Calculated properties

## reaction Rh(EtCp)(cod)* + H* → Rh(cod)* + EtCpH* on Rh(211), EtCpH: 1-ethylcyclopentadiene, cod: 1,5-cyclooctadiene
harmonic transition-state theory on rev-vdW-DF2 results
remark: this method missed its lab check on barriers; the barrier may be far too high, as the path may not begin at the reactant's lowest pose; only an estimate, as no saddle converged
log10 of the forward rate constant in site⁻¹ s⁻¹ at 200 °C and unit coverages: -0.5
log10 of the forward rate constant in site⁻¹ s⁻¹ at 300 °C and unit coverages: 2.2
log10 of the forward rate constant in site⁻¹ s⁻¹ at 400 °C and unit coverages: 4.0
log10 of the reverse rate coefficient in s⁻¹ per surface site at 300 °C, for unit coverages of the reacting species: -9.1

## the reaction CH3C(CH2)C(CH2)CH2* + O* → CH3C(CH)C(CH2)CH2* + OH* on Ru(10-15)
harmonic transition-state theory on optB88-vdW//rev-vdW-DF2 results
remark: the same calculation in rev-vdW-DF2 missed its lab check on barriers
log10 of the forward rate constant in site⁻¹ s⁻¹ at 200 °C and unit coverages: -4.9
log10 of the forward rate constant in site⁻¹ s⁻¹ at 300 °C and unit coverages: -1.7
log10 of the forward rate constant in site⁻¹ s⁻¹ at 400 °C and unit coverages: 0.5
log10 of the reverse rate coefficient in s⁻¹ per surface site at 300 °C, for unit coverages of the reacting species: 0.3

## reaction Ti(N(CH3)2)N* + H* → TiN* + HN(CH3)2* on N/Ti-terminated TiN(100)
harmonic transition-state theory on optB88-vdW//rev-vdW-DF2 results
remark: the same calculation in rev-vdW-DF2 missed its lab check on barriers; the saddle is only one stage's, and another may be higher; DFT didn't follow the whole path
log10 of the forward rate constant in site⁻¹ s⁻¹ at 200 °C and unit coverages: -0.8
log10 of the forward rate constant in site⁻¹ s⁻¹ at 300 °C and unit coverages: 1.6
log10 of the forward rate constant in site⁻¹ s⁻¹ at 400 °C and unit coverages: 3.4
log10 of the reverse rate coefficient in s⁻¹ per surface site at 300 °C, for unit coverages of the reacting species: 9.0

## AlH2(N(CH3)2)(ads) → AlH2(ads) + N(CH3)2(ads) on CoAl(110) (Al/Co-terminated)
harmonic transition-state theory on rev-vdW-DF2 results
remark: this method missed its lab check on barriers
log10(k_f/s⁻¹) at 200 °C: 0.4
log10(k_f/s⁻¹) at 300 °C: 2.2
log10(k_f/s⁻¹) at 400 °C: 3.5
log10 of the reverse rate coefficient in s⁻¹ per surface site at 300 °C, for unit coverages of the reacting species: 9.7
log10 of the reactive sticking probability at 300 °C: 0.0

## the reaction CH3CH2NHCH3* → CH3CHNHCH3* + H* on Ni/Si-terminated NiSi(111)
harmonic transition-state theory on optB88-vdW//rev-vdW-DF2 results
remark: the same calculation in rev-vdW-DF2 missed its lab check on barriers; a much lower path may exist; no saddle was found on the path
log10(k_f/s⁻¹) at 200 °C: 2.8
log10(k_f/s⁻¹) at 300 °C: 5.0
log10(k_f/s⁻¹) at 400 °C: 6.5
log10 of the reverse rate coefficient in s⁻¹ per surface site at 300 °C, for unit coverages of the reacting species: 1.7
log10 of the reactive sticking probability at 300 °C: 0.0

## dissociation AlH2(Me-amd)* → AlH2* + Me-amd* on the Ir(111) surface, Me-amd: N,N'-dimethylacetamidinate
harmonic transition-state theory on r2SCAN+rVV10//rev-vdW-DF2 results
remark: the same calculation in rev-vdW-DF2 missed its lab check on barriers; a bond is so stretched that an adsorbate may be little more than its pieces
log10(k_f/s⁻¹) at 200 °C: 2.7
log10(k_f/s⁻¹) at 300 °C: 3.9
log10(k_f/s⁻¹) at 400 °C: 4.8
log10 of the reverse rate coefficient in s⁻¹ per surface site at 300 °C, for unit coverages of the reacting species: 9.7

## the reaction NH3* → NH2* + H* on Co/Si-terminated CoSi2(110)
harmonic transition-state theory on r2SCAN+rVV10//rev-vdW-DF2 results
remark: the same calculation in rev-vdW-DF2 missed its lab check on barriers
log10(k_f/s⁻¹) at 200 °C: 4.1
log10(k_f/s⁻¹) at 300 °C: 5.5
log10(k_f/s⁻¹) at 400 °C: 6.5
log10 of the reverse rate coefficient in s⁻¹ per surface site at 300 °C, for unit coverages of the reacting species: 1.5
log10 of the reactive sticking probability at 300 °C: -0.8

## the reaction CH2C(O)N* → CH2* + NCO* on Cu(111)
harmonic transition-state theory on rev-vdW-DF2 results
remark: this method missed its lab check on barriers
log10(k_f/s⁻¹) at 200 °C: 6.4
log10(k_f/s⁻¹) at 300 °C: 7.7
log10(k_f/s⁻¹) at 400 °C: 8.7
log10 of the reverse rate coefficient in s⁻¹ per surface site at 300 °C, for unit coverages of the reacting species: 3.2

## surface reaction H2O(ads) + Cl(ads) → HCl(ads) + OH(ads) on Mo(321)
harmonic transition-state theory on rev-vdW-DF2 results
remark: this method missed its lab check on barriers
log10 of the forward rate constant in site⁻¹ s⁻¹ at 200 °C and unit coverages: 2.0
log10 of the forward rate constant in site⁻¹ s⁻¹ at 300 °C and unit coverages: 3.7
log10 of the forward rate constant in site⁻¹ s⁻¹ at 400 °C and unit coverages: 5.0
log10 of the reverse rate coefficient in s⁻¹ per surface site at 300 °C, for unit coverages of the reacting species: 12.1

## TiF* → Ti* + F* step on the mixed Si–Ti-terminated Ti5Si3(0001) slab
harmonic transition-state theory on r2SCAN+rVV10//rev-vdW-DF2 results
remark: the same calculation in rev-vdW-DF2 missed its lab check on barriers; run without spin, with rev-vdW-DF2's change with spin added
log10(k_f/s⁻¹) at 200 °C: 4.3
log10(k_f/s⁻¹) at 300 °C: 5.8
log10(k_f/s⁻¹) at 400 °C: 6.9

## CH3NC(CH2)NCH2* → CH3NCCH2* + CH2N* step on Si-terminated RhSi(011), MnP prototype, with b < a < c
harmonic transition-state theory on r2SCAN+rVV10//rev-vdW-DF2 results
remark: the same calculation in rev-vdW-DF2 missed its lab check on barriers
log10(k_f/s⁻¹) at 200 °C: 4.7
log10(k_f/s⁻¹) at 300 °C: 6.4
log10(k_f/s⁻¹) at 400 °C: 7.6
log10 of the reverse rate coefficient in s⁻¹ per surface site at 300 °C, for unit coverages of the reacting species: 4.3

## reaction Ti(CH3C(CH3)O)* → Ti* + CH3C(CH3)O* on Si-terminated C54-TiSi2(111)
harmonic transition-state theory on RPBE//rev-vdW-DF2 results
remark: the barrier may be too low, as DFT didn't follow the whole path
log10(k_f/s⁻¹) at 200 °C: -4.7
log10(k_f/s⁻¹) at 300 °C: -1.7
log10(k_f/s⁻¹) at 400 °C: 0.3
log10 of the reverse rate coefficient in s⁻¹ per surface site at 300 °C, for unit coverages of the reacting species: 8.6

## surface reaction WHCl4(ads) + H(ads) → WCl4(ads) + H2(ads) on W(110)
harmonic transition-state theory on r2SCAN+rVV10//rev-vdW-DF2 results
remark: the same calculation in rev-vdW-DF2 missed its lab check on barriers; only an estimate, as no saddle converged
log10 of the forward rate constant in site⁻¹ s⁻¹ at 200 °C and unit coverages: 0.3
log10 of the forward rate constant in site⁻¹ s⁻¹ at 300 °C and unit coverages: 2.7
log10 of the forward rate constant in site⁻¹ s⁻¹ at 400 °C and unit coverages: 4.5
log10 of the reverse rate coefficient in s⁻¹ per surface site at 300 °C, for unit coverages of the reacting species: 9.0

## reaction W((CH3)3CN)2(N(CH3)2)* → W((CH3)3CN)(N(CH3)2)* + (CH3)3CN* on Si-terminated tetragonal WSi2(112)
harmonic transition-state theory on rev-vdW-DF2 results
remark: this method missed its lab check on barriers
log10(k_f/s⁻¹) at 200 °C: 1.5
log10(k_f/s⁻¹) at 300 °C: 3.6
log10(k_f/s⁻¹) at 400 °C: 5.1
log10 of the reverse rate coefficient in s⁻¹ per surface site at 300 °C, for unit coverages of the reacting species: -2.8

## reaction SiFI2(a) → SiI2(a) + F(a) on IrSi(011), Si termination, b < a < c axis convention
harmonic transition-state theory on rev-vdW-DF2 results
remark: this method missed its lab check on barriers
log10(k_f/s⁻¹) at 200 °C: 8.3
log10(k_f/s⁻¹) at 300 °C: 9.1
log10(k_f/s⁻¹) at 400 °C: 9.6
log10 of the reverse rate coefficient in s⁻¹ per surface site at 300 °C, for unit coverages of the reacting species: 3.9

## the reaction AlH(CH3)2Cl* + RhCl2* → Al(CH3)2Cl* + RhHCl2* on Al/Rh-terminated RhAl(110)
harmonic transition-state theory on rev-vdW-DF2 results
remark: this method missed its lab check on barriers; a bond is so stretched that an adsorbate may be little more than its pieces; close to its periodic image, so may depend on the cell's size; only an estimate, as no saddle converged; further bonds break past the saddle
log10 of the forward rate constant in site⁻¹ s⁻¹ at 200 °C and unit coverages: 5.5
log10 of the forward rate constant in site⁻¹ s⁻¹ at 300 °C and unit coverages: 6.9
log10 of the forward rate constant in site⁻¹ s⁻¹ at 400 °C and unit coverages: 7.8

## loss of one H atom from adsorbed CH3CHCHC to the Al/Ni-terminated NiAl(110) surface, leaving CH2CHCHC* and H*
harmonic transition-state theory on RPBE//rev-vdW-DF2 results
log10(k_f/s⁻¹) at 200 °C: 4.5
log10(k_f/s⁻¹) at 300 °C: 6.0
log10(k_f/s⁻¹) at 400 °C: 7.1
log10 of the reverse rate coefficient in s⁻¹ per surface site at 300 °C, for unit coverages of the reacting species: 6.7

## Al(acac)Cl2* → Al(acac)Cl* + Cl* on the Al/Ir-terminated IrAl(110) surface, acac: acetylacetonate
harmonic transition-state theory on RPBE//rev-vdW-DF2 results
remark: the reactant is unbound in this method, so this means little
log10(k_f/s⁻¹) at 200 °C: 8.9
log10(k_f/s⁻¹) at 300 °C: 9.5
log10(k_f/s⁻¹) at 400 °C: 10.0

## reaction Mo(C6H6)* → Mo(cyclo[CCHCHCHCHCH])* + H* on Si-terminated hexagonal MoSi2(10-11)
harmonic transition-state theory on optB88-vdW//rev-vdW-DF2 results
remark: the same calculation in rev-vdW-DF2 missed its lab check on barriers
log10(k_f/s⁻¹) at 200 °C: -6.8
log10(k_f/s⁻¹) at 300 °C: -3.3
log10(k_f/s⁻¹) at 400 °C: -0.8
log10 of the reverse rate coefficient in s⁻¹ per surface site at 300 °C, for unit coverages of the reacting species: -0.1

## reaction Hf(HN(CH3)2)(N(CH3)2)(NH)* → Hf(N(CH3)2)(NH)* + HN(CH3)2* on Hf/N-terminated HfN(100)
harmonic transition-state theory on rev-vdW-DF2 results
remark: this method missed its lab check on barriers; the program warned about an electronic state
log10(k_f/s⁻¹) at 200 °C: 5.2
log10(k_f/s⁻¹) at 300 °C: 6.7
log10(k_f/s⁻¹) at 400 °C: 7.7
log10 of the reverse rate coefficient in s⁻¹ per surface site at 300 °C, for unit coverages of the reacting species: 6.1

## Ta(NH)F* + HF* formation from Ta(HF)(NH)F* on the (10-11) plane of ε-TaN with a terminating N layer
harmonic transition-state theory on RPBE//rev-vdW-DF2 results
remark: freeing the products takes more than this barrier; a reactant or product has no intact minimum
log10(k_f/s⁻¹) at 200 °C: 11.1
log10(k_f/s⁻¹) at 300 °C: 11.5
log10(k_f/s⁻¹) at 400 °C: 11.8

## Al(CH3)3Cl* + TiCl3* -> Al(CH3)2Cl* + Ti(CH3)Cl3* on γ-TiAl(110) with Al termination
harmonic transition-state theory on optB88-vdW//rev-vdW-DF2 results
remark: the same calculation in rev-vdW-DF2 missed its lab check on barriers; the saddle is only one stage's, and another may be higher; DFT didn't follow the whole path
log10 of the forward rate constant in site⁻¹ s⁻¹ at 200 °C and unit coverages: 12.3
log10 of the forward rate constant in site⁻¹ s⁻¹ at 300 °C and unit coverages: 12.3
log10 of the forward rate constant in site⁻¹ s⁻¹ at 400 °C and unit coverages: 12.3
log10 of the reverse rate coefficient in s⁻¹ per surface site at 300 °C, for unit coverages of the reacting species: 6.9

## decomposition of surface-bound Al(C2H5)2(CH3) to surface-bound Al(C2H5)2 and CH3 on aluminum-terminated Al3Ti(110)
harmonic transition-state theory on optB88-vdW//rev-vdW-DF2 results
remark: the same calculation in rev-vdW-DF2 missed its lab check on barriers
log10(k_f/s⁻¹) at 200 °C: 12.4
log10(k_f/s⁻¹) at 300 °C: 12.4
log10(k_f/s⁻¹) at 400 °C: 12.4
log10 of the reverse rate coefficient in s⁻¹ per surface site at 300 °C, for unit coverages of the reacting species: 9.4
log10 of the reactive sticking probability at 300 °C: 0.0

## reaction O2* → 2 O* on Al-terminated RuAl(100) precovered with 16.7 O per nm², 1.07 nm² cell
harmonic transition-state theory on rev-vdW-DF2 results
remark: this method missed its lab check on clean surfaces' barriers; the surface itself rearranges; the layer rearranges into a lower form than its reference; it may split as it lands; the layer has a lower arrangement that the search missed; the barrier may be too high, as the path starts above the reactants' lowest state; counts from the reactant's rearranged layer; the top may be too high, as its layer is in a higher form than the reactant's; no saddle was found on the path
log10(k_f/s⁻¹) at 200 °C: 10.5
log10(k_f/s⁻¹) at 300 °C: 11.0
log10(k_f/s⁻¹) at 400 °C: 11.4